First-principles data

compound  symmetry  theory  formation energy [eV atom⁻¹]
TiSi2C3  P3m1  DFT-PBEsol  -0.14